Calculations on BaSr3Pd4Ag2 (C2) with GAM yield an electronic DOS in a window of about ±0.4 eV centered on the Fermi energy of 0.426 states/eV per atom and an energy of mixing ΔE_mix (reference states: Sr2Pd2Ag and Ba2Pd2Ag, both in space group Immm) of 3.309 meV per atom.